Computed values

Y2VIr2Rh (C2/m) / PET-OMAD-S (machine-learned potential) / shear modulus (Hill average): 63.62 GPa / Young's modulus (Hill average): 169.1 GPa / highest zone-centre vibration of the computed cell: 267.1 cm⁻¹ / energy of mixing from Y2VIr3 and Y2VRh3 in the R-3m structure: 0.068 meV/atom / Poisson's ratio (Hill average): 0.329 / longitudinal speed of sound in a polycrystal: 4.666 km/s
SnSi9 (I-4), neutral Si interstitial, 30-atom cell / r2SCAN meta-GGA (remark: doubtful: the moment doesn't fit the electron count, so bands are partly filled on this k-mesh) / net spin moment of the cell: 0.559 μB / largest spin moment on one atom: 0.061 μB